| Formula | Case | Theory | Remark | 2-atom average of the P net atomic charge (Bader) at 4.6 Å from the defect center [e] | QTAIM charge of a single P atom 4.7 Å away from the defect centre [e] |
|---|---|---|---|---|---|
| gallium phosphide (GaP) | pair made of Mg incorporated on the Ga sublattice and a P-site vacancy, net charge 0 e | DFT (r2SCAN) | the vacancy's electrons may be shared out unevenly | -0.79 | -0.79 |